[r²SCAN+rVV10 + transition-state theory with a kT/h prefactor] an O vacancy near the interface of amorphous Al2O3 on amorphous InGa3Zn2O8, 0.3 Å into the amorphous InGa3Zn2O8 from interface 1, total charge 0, reaction: the O vacancy + H2 → 2 H on its cations (remark: one path at one site in one model; not checked against measurements): log10 of the zero-point-energy-corrected forward reaction frequency in Hz (s⁻¹) at 125 °C = -3.9, log10 of the zero-point-energy-corrected forward reaction frequency in Hz (s⁻¹) at 400 °C = 3.2